DFT results

Compound, Space group, Case, Theory, Energy relative to the unstrained cell [meV/atom], "Mean in-plane stress, positive in tension [GPa]"
LiBSiO₄, I4̄, +0.8% (001) biaxial strain, PBEsol, 0.382, 1.145